Simulation summary

formula; space group; theory; result
Gd3CsNa2S6; C2/m; GGA-PBEsol; "orientationally averaged effective hole mass (harmonic average) 0.488 mₑ; shear modulus (VRH average) 23.49 GPa; modulus of elasticity (Hill average) 59.89 GPa; largest single-site spin moment (m_max) 6.919 μB; Poisson's ratio (Voigt–Reuss–Hill average) 0.275; longitudinal sound velocity vl (polycrystalline) 4.066 km s⁻¹"
Li4Pd4Ge; I4/mmm; GGA-PBEsol; "electronic density of states near the Fermi level (within about 0.2 eV) 0.443 states/eV per atom; C11 212.5 GPa; C12 40.31 GPa; C13 65.77 GPa; C33 120.8 GPa; C44 53.35 GPa"